Within rev-vdW-DF2, SiH2Cl on Si-terminated Mo5Si3(110) (remark: some starts fell apart, so it may be short-lived) is found to have a shortest bond from adsorbate Si to surface Mo of 2.45 Å, a shortest bond from adsorbate H to surface Mo of 1.83 Å, a longest Si-H bond length within the adsorbate of 1.64 Å and a Si-Cl bond length within the adsorbate of 2.10 Å. Mo(110) with adsorbed SiH3Cl and no other surface species or termination layer (undissociated, 0.89 molecules/nm²) was studied in vdW-DF2 (remark: at best metastable, as a reacted form is lower in r2SCAN+rVV10), where its shortest bond from adsorbate Si to surface Mo equals 2.56 Å. SiF3 adsorbed on tetragonal MoSi2(110) with mixed Mo/Si termination was studied in rev-vdW-DF2, where its shortest bond from adsorbate Si to surface Mo equals 2.54 Å and its F-Si bond length within the adsorbate equals 1.62 Å. SiHF3 on Si-terminated Mo3Si(110) was studied in rev-vdW-DF2, where its shortest bond from adsorbate Si to surface Mo equals 2.52 Å, its shortest bond from adsorbate Si to surface Si equals 2.90 Å, its shortest bond from adsorbate H to surface Mo equals 1.78 Å, its shortest bond from adsorbate F to surface Mo equals 2.38 Å, its longest F-Si bond length within the adsorbate equals 1.69 Å and its Si-H bond length within the adsorbate equals 1.81 Å.